At the LDA level, Bi1 In2 in P6_3/mmc shows a ρ of 9.02 g/cm^3, an energy relative to competing phases of 16 meV per atom and an electronic density of states at the Fermi level N(EF) of 0.45 per eV per atom.